Simulation summary

monoclinic Pb2Sn4Te3Se3 in C2/m / HSE06 hybrid DFT (remark: doubtful: it includes the strain energy of another functional's geometry) / energy of mixing from PbSn2Te3 and PbSn2Se3 in the Immm structure 13.22 meV/atom
monoclinic PbSn2Te2Se in C2 / r2SCAN+rVV10 (remark: doubtful: it includes the strain energy of another functional's geometry) / energy of mixing from PbSn2Te3 and PbSn2Se3 in the Immm structure 14.33 meV/atom